According to r²SCAN+rVV10 with HSE06 band edges, the tetragonal KrF$_2$(101)/hexagonal MoTe$_2$(0001) heterointerface has a valence-band edge of the film above that of the substrate of -1.63 eV and a conduction-band edge of the film above that of the substrate of 1.80 eV.

According to r²SCAN+rVV10, orthorhombic Mo$_2$C(111) covered by cubic TiRu(100) has a separation work of 4.73 J/m², a minimum atom–atom distance between film and substrate of 2.13 Å and a contact potential difference Φ(film) − Φ(substrate) of -0.185 eV.

At the r²SCAN+rVV10 with HSE06 band edges level, the W(110)/SiO$_2$(0001) (quartz structure) interface shows a Schottky barrier height for electrons of 2.48 eV. When W on SiO2 (amorphous) is measured, the Schottky barrier for electrons is 3.6 eV (film, 300 K, photoelectric threshold, metal into oxide, internal photoemission).

At the r²SCAN+rVV10 with HSE06 band edges level, the cubic La$_2$Hf$_2$O$_7$(110)/orthorhombic perovskite YScO$_3$(100) heterointerface shows a valence-band edge of the film above that of the substrate of 0.257 eV and a conduction-band edge of the film above that of the substrate of -0.142 eV.

According to r²SCAN+rVV10, 2H delafossite AgAlO$_2$(10$\bar{1}$0) covered by cubic ScSb(100) has a minimum atom–atom distance between film and substrate of 2.06 Å and a dipole potential step across the interface of 0.362 eV.

According to r²SCAN+rVV10 with HSE06 band edges, orthorhombic Si$_2$N$_2$O(110) covered by hexagonal Mg(10$\bar{1}$0) (remark: this method failed a lab check: a barrier's change between two metals on one substrate) has a Schottky barrier height for electrons of 2.56 eV and a Schottky barrier height for holes of 4.09 eV.

At the r²SCAN+rVV10 level, wurtzite-stannite Cu$_2$HgSiS$_4$(010) covered by face-centered cubic Pt(111) shows a minimum atom–atom distance between film and substrate of 2.29 Å and a dipole potential step across the interface of 0.678 eV.

According to r²SCAN+rVV10, Zn(0001) on La2O3(0001) (A-type sesquioxide structure) (remark: this method failed a lab check: a work of adhesion's change between two substrates) has an ideal work of separation (W$_{sep}$) of 0.740 J/m², a work of adhesion (capped at twice the metal surface energy) of 0.738 J/m² and a Young contact angle θ$_Y$ of 73.8 deg.

At the r²SCAN+rVV10 with HSE06 band edges level, triclinic CaGe$_2$O$_5$(10$\bar{1}$) covered by hexagonal Ho(10$\bar{1}$0), fit 3 (remark: this method failed a lab check: a barrier's change between two metals on one substrate; 4f levels left out) shows a Schottky barrier height for electrons of 0.819 eV and a Schottky barrier height for holes of 3.85 eV.

At the r²SCAN+rVV10 with HSE06 band edges level, the cubic Cs$_2$PbCl$_6$(111)/rhombohedral Sb$_2$Te$_2$Se(0001) heterointerface shows a valence-band edge of the film above that of the substrate of -2.39 eV and a conduction-band edge of the film above that of the substrate of -0.171 eV.

According to r²SCAN+rVV10, orthorhombic YF$_3$(010) covered by α-Ta(100), fit 2 has a minimum atom–atom distance between film and substrate of 2.17 Å and a dipole potential step across the interface of 0.983 eV.

At the r²SCAN+rVV10 level, Cmc21 SrBi2Ta2O9(100) on Pm-3m SrTiO3(100) shows a separation work of 1.93 J/m², a minimum atom–atom distance between film and substrate of 1.94 Å and a dipole potential step across the interface of 1.31 eV.

According to r²SCAN+rVV10, InSe(0001) (P6$_3$/mmc) covered by chalcopyrite MgGeAs$_2$(110) has a separation work of 0.203 J/m², a minimum atom–atom distance between film and substrate of 3.40 Å and a dipole potential step across the interface of 0.0142 eV.

According to r2SCAN, Hf$_5$BN$_4$ (space group I4/m) has a shear modulus of 181 GPa and a modulus of elasticity in tension of 440 GPa.

According to r²SCAN+rVV10 with HSE06 band edges, the cubic CuI(110)/monoclinic Ga$_2$O$_3$(100) heterointerface, fit 2 has a valence-band edge of the film above that of the substrate of 3.43 eV and a conduction-band edge of the film above that of the substrate of 1.81 eV. In experiments on the interface of CuI with Ga2O3 (β), the valence band offset is 0.25 eV (in size, 298 K, CuI film by iodination of sputtered Cu, XPS core-level). In experiments on the interface of Ga2O3 with CuI, the conduction band offset is 1.25 eV (in size, XPS Kraut method).

According to r²SCAN+rVV10, hexagonal Hf(0001) covered by CaF2-type NiSi$_2$(111) has a separation work of 3.81 J/m², a minimum atom–atom distance between film and substrate of 2.55 Å and a contact potential difference Φ(film) − Φ(substrate) of -0.160 eV.

According to r²SCAN+rVV10, the Pt(111)/HfSe$_2$ monolayer contact has an unrelaxed W$_{sep}$ of 0.938 J/m², a vertical separation d$_z$ at the interface of 2.50 Å, a WF of the contact of 5.85 eV and a change in E$_{vac}$ after adding the 2D layer of -0.826 eV.

According to r2SCAN, Hf$_3$Pd$_2$In$_3$ (space group P$\bar{6}$2m) has a ρ$_{calc}$ of 11.33 g/cm^3, a decomposition energy ΔE$_d$ (compound minus competing phases) of 15 meV atom⁻¹, an atomisation energy per atom of 4.82 eV per atom and a total density of states (TDOS) at E$_F$ of 0.58 per eV per atom.

According to r²SCAN+rVV10 with HSE06 band edges, defect chalcopyrite ZnAl$_2$Te$_4$(100) covered by face-centered cubic Au(100) (remark: this method failed a lab check: a barrier's change between two metals on one substrate) has a Schottky barrier height for electrons of 1.20 eV and a Schottky barrier height for holes of 0.993 eV.

At the r²SCAN+rVV10 level, cubic RbI(100) covered by hexagonal Mg(0001), fit 2 shows a minimum atom–atom distance between film and substrate of 3.31 Å and a dipole potential step across the interface of 0.689 eV.

At the r²SCAN+rVV10 level, cubic NbN(100) covered by body-centered cubic Na(100) shows a separation work of 0.654 J/m², a minimum atom–atom distance between film and substrate of 2.43 Å and a contact potential difference Φ(film) − Φ(substrate) of -0.563 eV.

At the r²SCAN+rVV10 level, Ca2NI (space group P63/mmc) shows a theoretical direct band gap of 2.81 eV.

At the r2SCAN level, Ca on amorphous HfO2 (remark: a learned potential made the glass) shows a workfunction of the detached gate metal of 2.87 eV.

At the r²SCAN with HSE06 band edges level, the LaSi$_2$/InAlP$_2$(110) metal-semiconductor junction (remark: this method failed a lab check: a barrier's change between two contacts on one III–V crystal; this method failed a lab check: a barrier's change between two nitrides or other such compounds on Si or Ge) shows a Schottky barrier height for electrons of 1.19 eV and a Schottky barrier height for holes of 1.05 eV.